Calculated properties

hafnium(IV) telluride (HfTe₂), point defect V_{Hf}⁰ in a sheet, Hf-rich case, periodic cell with 36 atoms / LDA (remark: doubtful: it includes the strain energy of another functional's geometry) / formation energy 4.5 eV
L12 TaIr₃, point defect V_{Ta}⁰, Ir-rich case, periodic cell with 32 atoms / PBEsol / formation energy 2.6 eV
gallium monoarsenide (GaAs) [I4̄m2], point defect V_{Ga}⁰, biaxially strained by -2% in the (001) plane, supercell of 32 atoms, arsenic-rich / PET-OMat-S (machine-learned potential) / formation energy 2.1 eV
Pb₂SSe [R3̄m], point defect S_{Se}⁰, +1.5% equibiaxial strain in (0001) ∥ cubic {111}, supercell size: 28 atoms, pure elemental reservoirs / PBEsol (remark: doubtful) / formation energy 0.0 eV